[DD-RSH-CAM] rhombohedral bismuth triselenide, phosphorus-for-selenium substitution, Wyckoff position 6c, coordinated by 3 Bi at an average distance of 2.85 Å: distance from the P atom to its nearest neighbour, Se (charge +5) = 2.25 Å, displacement of the P atom from the lattice site (charge +5) = 2.27 Å